Relaxed structures from a DFT study of Cr on Ga's site at the threading edge (a-type) dislocation in GaN (P63mc)

They can include metastable forms and reference structures, such as a clean host or a free molecule. Learned potentials proposed many of the starting structures, and made any amorphous part.

The defect in the dipole's cell (CrGa339N340, charge +1, net moment 2 μB), relaxed in r2SCAN:
680
Lattice="27.1075 0 -0.0001 1.6682 27.6389 -0.0003 0 0 10.3674" pbc="T T T"
Ga 19.481 0.195 0.003
Ga 22.839 0.231 0.002
Ga 16.118 0.287 0.003
Ga 26.238 0.379 0.001
Ga 12.716 0.484 0.002
Ga 2.54 0.552 0.001
Ga 5.941 0.693 0.001
Ga 9.313 0.669 0.001
Ga 7.634 3.457 -0.001
Ga 21.161 13.891 -0.001
Ga 18.129 14.006 0
Ga 19.661 16.668 0.008
Ga 16.744 17.018 0
Ga 25.585 16.993 0.001
Ga 1.469 17.224 0
Ga 13.754 17.236 0.001
Ga 10.707 17.379 -0.001
Ga 18.451 19.757 0.014
Ga 26.878 19.939 0.005
Ga 15.442 19.965 0.006
Ga 2.877 20.085 0
Ga 12.344 20.104 0.002
Ga 6.032 20.168 -0.001
Ga 9.197 20.175 0
Ga 24.726 22.535 0.014
Ga 17.554 22.573 0.017
Ga 28.116 22.721 0.003
Ga 14.188 22.768 0.004
Ga 4.329 22.851 0
Ga 7.615 22.908 0
Ga 10.891 22.88 0.001
Ga 19.431 25.139 0.011
Ga 22.846 25.109 0.01
Ga 16.005 25.349 0.007
Ga 26.28 25.282 0.005
Ga 2.576 25.457 0.002
Ga 12.62 25.535 0.003
Ga 5.946 25.588 0.001
Ga 9.281 25.619 0.001
Ga 21.169 19.207 0.129
Ga 21.108 22.338 0.057
N 18.028 8.427 1.946
N 21.16 8.38 1.945
N 24.298 8.429 1.945
N 14.932 8.564 1.945
N 27.404 8.571 1.943
N 3.32 8.796 1.933
N 11.916 8.779 1.937
N 6.137 9.194 1.884
N 9.098 9.176 1.887
N 19.629 11.176 1.938
N 22.696 11.172 1.937
N 16.589 11.308 1.939
N 25.741 11.303 1.937
N 1.627 11.534 1.936
N 13.601 11.532 1.938
N 4.563 11.829 1.92
N 10.67 11.819 1.921
N 7.62 11.943 1.915
N 21.162 13.92 1.928
N 18.148 14.035 1.933
N 24.181 14.019 1.93
N 15.181 14.291 1.939
N 27.151 14.279 1.937
N 3.022 14.524 1.933
N 12.205 14.525 1.935
N 6.074 14.66 1.93
N 9.161 14.66 1.931
N 19.68 16.717 1.924
N 22.651 16.696 1.898
N 16.759 17.044 1.942
N 25.572 17.017 1.939
N 1.458 17.244 1.94
N 13.765 17.257 1.942
N 4.516 17.385 1.939
N 7.616 17.434 1.939
N 10.714 17.392 1.94
N 21.179 19.473 1.922
N 18.428 19.781 1.943
N 23.905 19.752 1.919
N 26.895 19.949 1.942
N 15.429 19.977 1.946
N 2.883 20.086 1.945
N 12.339 20.108 1.947
N 6.033 20.166 1.946
N 9.196 20.174 1.947
N 19.481 0.168 1.97
N 22.835 0.2 1.968
N 16.125 0.256 1.97
N 26.232 0.341 1.965
N 12.723 0.45 1.969
N 2.535 0.516 1.965
N 9.316 0.644 1.972
N 5.941 0.669 1.971
N 17.841 2.916 1.962
N 21.154 2.887 1.961
N 24.483 2.945 1.961
N 14.5 3.033 1.964
N 0.749 3.081 1.962
N 11.097 3.234 1.969
N 4.168 3.27 1.967
N 7.635 3.444 1.982
N 19.529 5.624 1.955
N 22.788 5.63 1.955
N 16.266 5.697 1.958
N 26.068 5.714 1.956
N 12.964 5.849 1.962
N 2.287 5.874 1.96
N 5.703 6.148 1.971
N 9.56 6.122 1.973
N 21.13 22.313 2.011
N 17.563 22.542 1.979
N 24.718 22.499 1.976
N 14.189 22.748 1.964
N 28.116 22.695 1.961
N 4.328 22.831 1.957
N 7.614 22.892 1.957
N 10.891 22.864 1.959
N 19.44 25.108 1.981
N 22.842 25.08 1.98
N 26.273 25.243 1.969
N 16.014 25.314 1.972
N 2.572 25.422 1.963
N 12.625 25.508 1.967
N 5.943 25.561 1.964
N 9.281 25.596 1.965
Ga 19.49 2.022 2.593
Ga 16.148 2.11 2.593
Ga 22.827 2.05 2.592
Ga 26.198 2.18 2.592
Ga 12.76 2.298 2.595
Ga 2.495 2.357 2.594
Ga 5.927 2.53 2.598
Ga 9.335 2.507 2.598
Ga 21.158 4.73 2.59
Ga 17.879 4.761 2.59
Ga 24.447 4.785 2.589
Ga 0.662 4.916 2.59
Ga 14.579 4.876 2.591
Ga 4.056 5.108 2.594
Ga 11.204 5.077 2.595
Ga 7.643 5.312 2.634
Ga 16.431 7.536 2.592
Ga 19.578 7.463 2.591
Ga 22.744 7.468 2.59
Ga 25.901 7.549 2.59
Ga 1.903 7.696 2.59
Ga 13.333 7.676 2.592
Ga 4.914 7.909 2.59
Ga 10.321 7.89 2.592
Ga 21.161 10.209 2.59
Ga 18.07 10.259 2.591
Ga 24.257 10.26 2.59
Ga 15.022 10.403 2.59
Ga 27.313 10.408 2.589
Ga 3.2 10.635 2.584
Ga 12.033 10.623 2.586
Ga 6.117 10.982 2.583
Ga 9.117 10.97 2.584
Ga 19.624 12.992 2.588
Ga 22.698 12.988 2.587
Ga 16.59 13.138 2.589
Ga 25.741 13.129 2.587
Ga 1.613 13.375 2.585
Ga 13.616 13.376 2.586
Ga 4.584 13.639 2.587
Ga 10.648 13.632 2.587
Ga 7.618 13.741 2.586
Ga 21.16 15.718 2.579
Ga 18.126 15.849 2.587
Ga 24.2 15.83 2.578
Ga 15.188 16.134 2.589
Ga 27.147 16.118 2.586
Ga 3.029 16.349 2.588
Ga 12.2 16.353 2.59
Ga 6.079 16.478 2.588
Ga 9.154 16.479 2.589
Ga 19.714 18.523 2.568
Ga 22.626 18.492 2.55
Ga 16.853 18.887 2.596
Ga 25.474 18.858 2.583
Ga 1.381 19.076 2.591
Ga 13.84 19.092 2.592
Ga 4.48 19.213 2.589
Ga 10.748 19.221 2.59
Ga 7.616 19.262 2.589
Ga 19.205 21.506 2.585
Ga 23.063 21.461 2.571
Ga 26.498 21.75 2.584
Ga 15.797 21.785 2.587
Ga 2.712 21.91 2.587
Ga 12.5 21.935 2.589
Ga 5.988 21.996 2.588
Ga 9.242 22.005 2.589
Ga 21.136 24.188 2.596
Ga 24.603 24.335 2.593
Ga 17.673 24.382 2.595
Ga 28.024 24.525 2.591
Ga 14.271 24.584 2.593
Ga 4.289 24.666 2.591
Ga 7.618 24.729 2.591
Ga 10.931 24.702 2.592
Ga 22.83 26.947 2.594
Ga 19.456 26.976 2.594
Ga 26.233 27.086 2.593
Ga 16.051 27.163 2.594
Ga 2.536 27.259 2.593
Ga 5.933 27.407 2.593
Ga 9.29 27.445 2.593
Ga 12.65 27.357 2.594
Ga 7.612 8.457 2.714
N 21.159 4.745 4.548
N 17.883 4.774 4.549
N 24.444 4.803 4.547
N 0.655 4.939 4.548
N 16.44 7.532 4.537
N 19.581 7.464 4.538
N 22.742 7.471 4.537
N 25.892 7.549 4.535
N 1.883 7.687 4.529
N 13.352 7.664 4.532
N 4.877 7.883 4.519
N 10.356 7.862 4.522
N 7.611 8.16 4.507
N 18.066 10.25 4.532
N 21.161 10.205 4.532
N 24.261 10.252 4.531
N 15.016 10.385 4.531
N 27.319 10.392 4.529
N 3.208 10.616 4.524
N 12.024 10.602 4.527
N 6.131 10.941 4.501
N 9.102 10.926 4.503
N 19.618 12.982 4.526
N 22.704 12.978 4.524
N 16.576 13.119 4.528
N 25.754 13.113 4.526
N 1.627 13.355 4.528
N 13.602 13.354 4.53
N 4.598 13.617 4.519
N 10.633 13.609 4.521
N 7.617 13.721 4.516
N 21.16 15.7 4.512
N 18.114 15.828 4.519
N 24.215 15.809 4.514
N 15.183 16.113 4.533
N 27.151 16.1 4.529
N 3.036 16.333 4.529
N 12.192 16.335 4.531
N 6.082 16.466 4.528
N 9.151 16.466 4.528
N 22.656 18.44 4.465
N 19.69 18.475 4.491
N 25.462 18.838 4.53
N 16.871 18.867 4.54
N 1.37 19.064 4.539
N 13.85 19.079 4.541
N 4.477 19.208 4.538
N 10.752 19.214 4.539
N 7.616 19.258 4.538
N 5.985 22.006 4.548
N 9.245 22.014 4.549
N 19.491 2.04 4.557
N 16.148 2.131 4.558
N 22.828 2.072 4.555
N 26.198 2.21 4.553
N 12.758 2.326 4.56
N 2.495 2.389 4.558
N 9.332 2.529 4.569
N 5.928 2.553 4.568
N 14.585 4.893 4.551
N 4.05 5.134 4.558
N 11.208 5.1 4.56
N 7.639 5.323 4.593
N 19.218 21.518 4.575
N 23.065 21.471 4.568
N 15.811 21.792 4.56
N 26.484 21.758 4.557
N 2.703 21.921 4.551
N 12.509 21.942 4.552
N 21.135 24.189 4.58
N 17.674 24.405 4.566
N 24.6 24.359 4.564
N 14.273 24.606 4.559
N 28.02 24.551 4.556
N 4.288 24.689 4.554
N 7.619 24.749 4.554
N 10.932 24.721 4.556
N 19.456 26.993 4.566
N 22.829 26.963 4.565
N 26.233 27.115 4.558
N 16.049 27.19 4.561
N 2.537 27.292 4.556
N 5.935 27.434 4.559
N 12.648 27.382 4.561
N 9.29 27.468 4.56
Ga 19.481 0.195 5.186
Ga 22.839 0.231 5.186
Ga 16.118 0.287 5.187
Ga 26.237 0.378 5.185
Ga 12.716 0.484 5.186
Ga 2.54 0.552 5.184
Ga 5.941 0.693 5.184
Ga 9.313 0.669 5.185
Ga 17.84 2.938 5.182
Ga 21.155 2.909 5.182
Ga 24.485 2.971 5.181
Ga 0.75 3.113 5.181
Ga 14.497 3.06 5.182
Ga 4.169 3.305 5.181
Ga 11.094 3.267 5.181
Ga 7.634 3.457 5.183
Ga 19.531 5.633 5.179
Ga 22.788 5.64 5.178
Ga 16.27 5.705 5.178
Ga 26.065 5.725 5.176
Ga 2.281 5.886 5.171
Ga 12.969 5.858 5.173
Ga 9.557 6.146 5.169
Ga 5.706 6.176 5.168
Ga 18.027 8.417 5.181
Ga 21.16 8.373 5.18
Ga 24.299 8.42 5.179
Ga 14.935 8.547 5.181
Ga 27.402 8.556 5.179
Ga 3.312 8.773 5.177
Ga 11.923 8.755 5.179
Ga 6.167 9.137 5.155
Ga 9.065 9.118 5.157
Ga 19.623 11.157 5.181
Ga 22.7 11.154 5.181
Ga 16.577 11.286 5.181
Ga 25.753 11.281 5.18
Ga 1.64 11.51 5.176
Ga 13.588 11.506 5.178
Ga 4.584 11.799 5.172
Ga 10.649 11.789 5.173
Ga 7.62 11.917 5.17
Ga 21.162 13.892 5.178
Ga 18.13 14.006 5.182
Ga 24.197 13.991 5.178
Ga 15.161 14.264 5.18
Ga 27.172 14.253 5.177
Ga 3.043 14.5 5.178
Ga 12.186 14.5 5.18
Ga 6.082 14.644 5.177
Ga 9.153 14.643 5.178
Ga 19.663 16.671 5.18
Ga 22.664 16.653 5.159
Ga 16.744 17.018 5.184
Ga 25.587 16.993 5.175
Ga 1.471 17.224 5.183
Ga 13.754 17.236 5.184
Ga 4.523 17.373 5.182
Ga 7.617 17.426 5.181
Ga 10.707 17.379 5.183
Ga 23.878 19.731 5.154
Ga 18.456 19.757 5.19
Ga 26.881 19.94 5.184
Ga 15.442 19.966 5.188
Ga 2.879 20.086 5.184
Ga 12.344 20.104 5.186
Ga 6.033 20.168 5.183
Ga 9.198 20.175 5.184
Ga 21.106 22.334 5.227
Ga 24.723 22.528 5.187
Ga 17.556 22.571 5.193
Ga 28.116 22.721 5.185
Ga 14.189 22.767 5.187
Ga 4.329 22.851 5.183
Ga 7.615 22.908 5.183
Ga 10.892 22.88 5.184
Ga 19.432 25.138 5.194
Ga 22.845 25.108 5.193
Ga 16.005 25.349 5.19
Ga 26.279 25.28 5.188
Ga 2.576 25.457 5.186
Ga 12.621 25.535 5.186
Ga 5.946 25.588 5.184
Ga 9.281 25.619 5.185
Ga 21.185 19.217 5.25
N 26.231 0.338 7.148
N 2.535 0.515 7.149
N 17.841 2.915 7.146
N 21.154 2.886 7.145
N 24.482 2.943 7.145
N 14.5 3.032 7.148
N 0.749 3.08 7.145
N 19.529 5.624 7.139
N 22.788 5.629 7.138
N 16.266 5.697 7.141
N 26.068 5.713 7.139
N 12.964 5.849 7.146
N 2.286 5.874 7.143
N 18.028 8.427 7.13
N 21.16 8.38 7.129
N 24.298 8.429 7.128
N 14.933 8.564 7.129
N 27.404 8.572 7.126
N 3.319 8.796 7.117
N 11.916 8.779 7.12
N 6.136 9.194 7.068
N 9.098 9.177 7.071
N 19.63 11.177 7.121
N 22.696 11.174 7.12
N 16.59 11.308 7.123
N 25.739 11.306 7.121
N 1.627 11.534 7.119
N 13.601 11.533 7.122
N 4.562 11.829 7.103
N 10.67 11.82 7.105
N 7.62 11.943 7.099
N 21.166 13.924 7.109
N 18.149 14.033 7.116
N 24.174 14.028 7.112
N 15.183 14.292 7.123
N 27.15 14.279 7.12
N 3.021 14.524 7.117
N 12.206 14.526 7.118
N 6.073 14.661 7.114
N 9.161 14.661 7.115
N 19.679 16.709 7.1
N 22.647 16.733 7.101
N 16.764 17.045 7.125
N 25.569 17.011 7.117
N 1.455 17.244 7.123
N 13.768 17.258 7.125
N 4.514 17.385 7.123
N 7.616 17.434 7.123
N 10.715 17.392 7.124
N 21.234 19.373 7.099
N 23.853 19.719 7.12
N 18.478 19.773 7.126
N 26.866 19.941 7.127
N 15.445 19.977 7.13
N 2.874 20.085 7.129
N 12.344 20.107 7.132
N 6.03 20.165 7.13
N 9.197 20.173 7.131
N 14.188 22.747 7.147
N 28.112 22.691 7.144
N 4.327 22.83 7.141
N 7.614 22.891 7.141
N 10.891 22.864 7.143
N 2.57 25.42 7.147
N 5.942 25.561 7.147
N 9.281 25.595 7.149
N 19.482 0.165 7.153
N 22.834 0.196 7.152
N 16.126 0.253 7.154
N 12.723 0.449 7.153
N 9.316 0.644 7.156
N 5.941 0.668 7.155
N 11.097 3.234 7.153
N 4.168 3.269 7.151
N 7.635 3.444 7.165
N 5.703 6.148 7.155
N 9.56 6.122 7.157
N 21.132 22.28 7.191
N 17.56 22.539 7.159
N 24.714 22.485 7.153
N 19.442 25.099 7.165
N 22.84 25.071 7.164
N 26.271 25.238 7.152
N 16.014 25.313 7.155
N 12.625 25.508 7.151
Cr 22.617 18.495 7.733
Ga 19.491 2.021 7.776
Ga 22.827 2.048 7.775
Ga 16.149 2.108 7.777
Ga 26.198 2.179 7.776
Ga 12.76 2.298 7.779
Ga 2.495 2.356 7.778
Ga 5.926 2.53 7.781
Ga 9.335 2.506 7.782
Ga 21.158 4.729 7.774
Ga 17.88 4.76 7.774
Ga 24.446 4.785 7.773
Ga 0.662 4.916 7.773
Ga 14.579 4.876 7.774
Ga 4.056 5.108 7.778
Ga 11.204 5.076 7.779
Ga 7.643 5.312 7.818
Ga 16.432 7.536 7.775
Ga 19.578 7.462 7.775
Ga 22.744 7.467 7.774
Ga 25.901 7.55 7.774
Ga 1.903 7.697 7.774
Ga 13.333 7.676 7.776
Ga 4.914 7.909 7.773
Ga 10.321 7.89 7.776
Ga 21.161 10.209 7.774
Ga 18.07 10.26 7.775
Ga 24.257 10.26 7.774
Ga 15.022 10.403 7.774
Ga 27.312 10.409 7.772
Ga 3.2 10.635 7.768
Ga 12.033 10.623 7.769
Ga 6.117 10.983 7.767
Ga 9.117 10.971 7.768
Ga 19.625 12.993 7.773
Ga 22.698 12.987 7.773
Ga 16.59 13.137 7.773
Ga 25.738 13.132 7.771
Ga 1.613 13.374 7.769
Ga 13.617 13.377 7.77
Ga 4.583 13.639 7.77
Ga 10.648 13.633 7.771
Ga 7.618 13.742 7.77
Ga 21.148 15.711 7.77
Ga 18.123 15.843 7.772
Ga 24.207 15.829 7.771
Ga 15.19 16.136 7.773
Ga 27.148 16.115 7.771
Ga 3.028 16.35 7.772
Ga 12.201 16.353 7.773
Ga 6.078 16.479 7.772
Ga 9.155 16.479 7.773
Ga 19.711 18.488 7.782
Ga 25.468 18.835 7.783
Ga 16.869 18.888 7.777
Ga 1.37 19.075 7.774
Ga 13.848 19.093 7.776
Ga 4.476 19.213 7.772
Ga 10.751 19.221 7.774
Ga 7.616 19.262 7.773
Ga 19.181 21.519 7.785
Ga 23.063 21.502 7.78
Ga 26.498 21.747 7.773
Ga 15.792 21.786 7.774
Ga 2.711 21.909 7.772
Ga 12.5 21.935 7.773
Ga 5.987 21.996 7.772
Ga 9.242 22.005 7.773
Ga 21.135 24.176 7.779
Ga 24.604 24.332 7.776
Ga 17.671 24.381 7.779
Ga 28.024 24.522 7.776
Ga 14.27 24.584 7.777
Ga 4.288 24.665 7.774
Ga 7.617 24.729 7.775
Ga 10.931 24.702 7.776
Ga 22.829 26.943 7.778
Ga 19.458 26.972 7.778
Ga 26.232 27.083 7.777
Ga 16.052 27.162 7.778
Ga 2.535 27.258 7.777
Ga 5.933 27.406 7.776
Ga 9.29 27.445 7.777
Ga 12.65 27.356 7.778
Ga 7.612 8.457 7.898
N 22.63 18.463 9.612
N 19.491 2.04 9.74
N 16.148 2.131 9.741
N 22.828 2.072 9.738
N 26.198 2.211 9.737
N 12.758 2.326 9.744
N 2.495 2.389 9.741
N 21.159 4.745 9.731
N 17.883 4.774 9.733
N 24.444 4.804 9.731
N 0.655 4.939 9.732
N 14.585 4.893 9.735
N 4.05 5.134 9.741
N 11.208 5.1 9.744
N 16.44 7.532 9.72
N 19.581 7.465 9.722
N 22.742 7.471 9.721
N 25.892 7.549 9.718
N 1.882 7.687 9.713
N 13.352 7.664 9.716
N 4.877 7.883 9.702
N 10.356 7.862 9.705
N 7.61 8.16 9.69
N 18.066 10.25 9.716
N 21.161 10.205 9.715
N 24.261 10.253 9.714
N 15.016 10.385 9.715
N 27.318 10.393 9.713
N 3.208 10.617 9.708
N 12.024 10.602 9.711
N 6.131 10.941 9.685
N 9.101 10.926 9.687
N 19.619 12.982 9.709
N 22.703 12.979 9.708
N 16.576 13.119 9.711
N 25.753 13.115 9.708
N 1.626 13.355 9.711
N 13.602 13.354 9.713
N 4.598 13.617 9.703
N 10.633 13.609 9.705
N 7.617 13.721 9.699
N 21.156 15.699 9.693
N 18.113 15.826 9.703
N 24.212 15.812 9.696
N 15.182 16.113 9.716
N 27.149 16.101 9.713
N 3.035 16.333 9.713
N 12.192 16.335 9.715
N 6.081 16.466 9.711
N 9.15 16.466 9.712
N 19.688 18.471 9.682
N 25.452 18.836 9.716
N 16.87 18.867 9.717
N 1.367 19.064 9.72
N 13.85 19.079 9.723
N 4.475 19.208 9.721
N 10.751 19.214 9.722
N 7.616 19.258 9.721
N 15.81 21.792 9.745
N 26.484 21.758 9.743
N 2.703 21.921 9.735
N 12.509 21.943 9.736
N 5.985 22.006 9.732
N 9.245 22.014 9.732
N 17.673 24.406 9.749
N 24.602 24.362 9.745
N 14.272 24.606 9.743
N 28.021 24.551 9.74
N 4.288 24.689 9.738
N 7.618 24.749 9.738
N 10.932 24.721 9.739
N 19.456 26.993 9.748
N 22.829 26.963 9.748
N 26.234 27.117 9.741
N 16.049 27.191 9.745
N 2.537 27.292 9.74
N 5.935 27.434 9.742
N 12.648 27.382 9.745
N 9.29 27.468 9.744
N 9.332 2.529 9.752
N 5.928 2.553 9.752
N 7.639 5.323 9.776
N 19.209 21.522 9.764
N 23.071 21.489 9.754
N 21.134 24.188 9.76
Ga 6.167 9.137 10.339
Ga 9.065 9.118 10.341
Ga 17.84 2.938 10.366
Ga 21.155 2.909 10.366
Ga 24.485 2.971 10.365
Ga 0.75 3.113 10.364
Ga 14.497 3.06 10.365
Ga 4.169 3.305 10.364
Ga 11.094 3.267 10.365
Ga 19.531 5.633 10.363
Ga 22.788 5.64 10.362
Ga 16.27 5.705 10.361
Ga 26.065 5.725 10.359
Ga 2.281 5.887 10.354
Ga 12.969 5.858 10.356
Ga 9.557 6.146 10.353
Ga 5.706 6.176 10.352
Ga 18.027 8.417 10.365
Ga 21.16 8.373 10.364
Ga 24.299 8.421 10.363
Ga 14.935 8.547 10.365
Ga 27.402 8.556 10.363
Ga 3.312 8.773 10.361
Ga 11.923 8.755 10.363
Ga 19.623 11.157 10.366
Ga 22.7 11.154 10.365
Ga 16.577 11.286 10.365
Ga 25.753 11.282 10.363
Ga 1.64 11.51 10.36
Ga 13.588 11.506 10.362
Ga 4.584 11.8 10.356
Ga 10.649 11.789 10.357
Ga 7.62 11.917 10.354
Ga 24.196 13.992 10.365
Ga 15.161 14.264 10.363
Ga 27.171 14.253 10.362
Ga 3.042 14.5 10.362
Ga 12.186 14.5 10.363
Ga 6.082 14.644 10.361
Ga 9.153 14.643 10.362
Ga 22.659 16.65 10.351
Ga 4.523 17.373 10.366
Ga 7.616 17.426 10.365
Ga 23.874 19.744 10.361
